cubic Ir (iridium) (Fm-3m), (110)[001] shear loading, all other σij = 0
functional: r²SCAN
remark: past the first instability in r2SCAN
shortest Ir-Ir distance (among the unstrained crystal's neighbours, at the highest stress): 2.56 Å
longest Ir-Ir distance (among the unstrained crystal's neighbours, at the highest stress): 3.04 Å